- amorphous silicon lanthanum oxide (Si₀.₆₄La₀.₃₆O₁.₈₂): a learned potential density 3.840 g/cm³, number density 67.13 atoms/nm³, mean coordination of the cations 5.105
- a-Si₃₅.₈Zr₄.₉O₁₅.₄N₄₃.₉: r²SCAN with HSE06's shift (remark: a learned potential made the glass) calculated Tauc gap 3.47 eV, refractive index at 633 nm 2.031
- a-Se-Ge (34 at.% Ge, balance Se): r²SCAN+rVV10 (remark: a learned potential made the glass) density 4.195 g/cm³, Young's modulus 16.2 GPa, mean coordination 2.67, formation energy -0.193 eV/atom
- a-ITZO (In:Zn:Sn = 49:32:19): r²SCAN+rVV10 (remark: a learned potential made the glass) density 6.468 g/cm³, Young's modulus 109 GPa, mean coordination of the cations 5.18, mean bond length 2.090 Å, formation energy -1.72 eV/atom
- a-Ta-Al-O (cation ratio Ta:Al = 81:19): r²SCAN+rVV10 (remark: a learned potential made the glass) density 6.881 g/cm³, Young's modulus 93.9 GPa, mean coordination of the cations 5.40, mean bond length 1.934 Å, formation energy -3.04 eV/atom
- amorphous Hf62Zr17La13Y8 oxynitride with 25% N: r²SCAN with HSE06's shift (remark: a learned potential made the glass) calculated Tauc gap 3.59 eV, refractive index at 633 nm 2.287
- amorphous hafnium zirconium tantalum oxide (Hf₀.₃₇Zr₀.₃₃Ta₀.₃O₂.₁₅): r²SCAN with HSE06's shift (remark: a learned potential made the glass) calculated Tauc gap 4.97 eV, refractive index at 633 nm 2.111
- amorphous aluminum silicon oxide (Al₀.₅₃Si₀.₄₇O₁.₇₃₅): r²SCAN with HSE06's shift (remark: a learned potential made the glass) calculated Tauc gap 6.35 eV, refractive index at 633 nm 1.576
- amorphous Zr-doped TiO₂ (11 cation % Zr): r²SCAN+rVV10 (remark: a learned potential made the glass) density 4.100 g/cm³, Young's modulus 125 GPa, mean coordination of the cations 5.77, mean bond length 1.969 Å, formation energy -3.33 eV/atom
- amorphous hafnium yttrium aluminum oxide (Hf₀.₄₅Y₀.₃Al₀.₂₅O₁.₇₂₅): r2SCAN (remark: a learned potential made the glass) static dielectric constant 18.3
- amorphous Hf85La15 oxynitride with 19% N: r2SCAN (remark: a learned potential made the glass) static dielectric constant 20.2
- a-Sb-Se-Ga (38 at.% Se and 5 at.% Ga, balance Sb): r²SCAN with HSE06's shift (remark: a learned potential made the glass) refractive index at 1550 nm 4.499
- amorphous lead lanthanum tellurium oxide (Pb₀.₂₅La₀.₀₇Te₀.₆₈O₁.₇₁₅): r2SCAN (remark: a learned potential made the glass) static dielectric constant 21.2
- amorphous Mg50Si50 oxide: r2SCAN (remark: a learned potential made the glass) static dielectric constant 6.89
- amorphous Hf52Si28La14Ti6 oxide: r²SCAN with HSE06's shift (remark: a learned potential made the glass) calculated Tauc gap 4.79 eV, refractive index at 633 nm 1.937
- a-Hf₂₈.₁Si₅.₈Al₄.₆O₃₅N₂₆.₄: r²SCAN with HSE06's shift (remark: a learned potential made the glass) calculated Tauc gap 3.64 eV, refractive index at 633 nm 2.267